Within r2SCAN, ordered In0.25Ga0.25Al0.5N (P-6m2) (external pressure of 8 GPa) is found to have a mean electron mass of 0.21 m_e.
Within PBEsol, ordered Zr0.5Hf0.5Si (P21/m) is found to have a calculated band gap of 0.0 eV.
FeIr2Ni4Ge (P4/mmm) was studied in MACE-MPA-0 (machine-learned potential), where its energy of formation equals -0.1 eV/atom.
Within PBE, GaPSe4 (I-4) (ε_biax = -2.4% in the (001) plane) is found to have a static permittivity of 11.
ordered Sn0.75Si0.25O2 (R-3) was studied in mBJ, where its mean electron mass equals 0.25 m_e.
ordered InSe0.5S0.5 (R3m) was studied in PBE+D3(BJ), where its lattice constant a equals 3.949 Å, its lattice constant c equals 24.43 Å, its density equals 5.144 g/cm³, its mean distance to the nearest neighbour equals 2.592 Å, its shortest distance from S to its first shell of neighbours equals 2.550 Å and its longest distance from S to its first shell of neighbours equals 2.550 Å.
ordered WSe0.75Te1.25 (Pm) was studied in rev-vdW-DF2, where its energy of formation equals -0.2 eV/atom.
ReGe2 (I4/mmm) was studied in r2SCAN, where its bulk modulus equals 186 GPa.
Within PBEsol, Sc2LuAlO6 (P-6m2) (-1.5% uniaxial strain parallel to [0001]) is found to have a volume of 12 Å³/atom.
Within PBEsol, PdRuSi (P-62m) is found to have a lattice constant a of 6.234 Å, a lattice constant c of 3.667 Å, a density of 9.509 g/cm³, a mean distance to the nearest neighbour of 2.403 Å, a shortest distance from Ru to its first shell of neighbours of 2.346 Å and a longest distance from Ru to its first shell of neighbours of 2.441 Å.
AlSn (P-6m2) (-3% uniaxial strain parallel to [0001]) was studied in LDA, where its density of states within about 0.2 eV of the Fermi level equals 0.360 states/eV per atom and its uniaxial stress, positive in tension equals -3.365 GPa.
NaLiMn3O6 (C2) (+2% uniaxial strain parallel to [100]) was studied in PBEsol, where its volume equals 11 Å³/atom.
Within revPBE, AlB2-type ZrB2 (P6/mmm) is found to have a lowest optical phonon at the zone centre (negative if imaginary) of 443.8 cm⁻¹.
PtPd3Ge4 (Pm) was studied in PBEsol, where its volume equals 16 Å³/atom.
gallium(II) sulfide (P-6m2) was studied in PBE+D3(BJ), where its calculated band gap equals 1.5 eV. Measurements on GaS (β) find a band gap of 2.5 eV (indirect).
Nb2TeC (Imm2) was studied in PBEsol, where its volume equals 16 Å³/atom.
Within PET-MAD-S 1.6 (machine-learned potential), ordered Sn0.5Ge0.5N (I-42d) is found to have an energy of formation of 0.3 eV/atom.
BaAg2Se2 (I4/mmm) (-1% biaxial strain in the (001) plane) was studied in HSE06@PBE, where its calculated band gap equals 1.6 eV.
Within r2SCAN, K2NiF4-type Sr2ZrO4 (+0.5% uniaxial strain parallel to [110]) is found to have a mean transverse strain of -0.145 %.
Pb2Cd2SnTe5 (R3m) (-0.75% biaxial strain in the (0001) plane) was studied in r2SCAN, where its lattice constant a equals 4.435 Å, its lattice constant c equals 55.10 Å, its density equals 7.409 g/cm³, its mean distance to the nearest neighbour equals 3.133 Å, its shortest distance from Pb to its first shell of neighbours equals 3.225 Å and its longest distance from Pb to its first shell of neighbours equals 3.238 Å.
Within PBEsol, cubic lead zirconate (Pm-3m) is found to have a bulk modulus of 170 GPa. As measured, PbZrO3 (orthorhombic (I), Pbam) has a bulk modulus of 154 GPa (Birch-Murnaghan fit with K' fixed at 4, high-pressure X-ray diffraction).
YSc2In2N5 (R3m) (ε_biax = +2% in the (0001) plane) was studied in PBEsol, where its volume equals 13 Å³/atom.
Within MACE-MPA-0 (machine-learned potential), PtNiAl4 (I422) is found to have a lowest optical phonon at the zone centre (negative if imaginary) of 132.0 cm⁻¹.
Within PBE+D3(BJ), ordered WSe0.25S1.75 (Cm) (ε_biax = -1.6% in the (100) plane) is found to have a longest distance from W to its first shell of neighbours of 2.523 Å and a strain normal to the (100) plane of 0.540 %.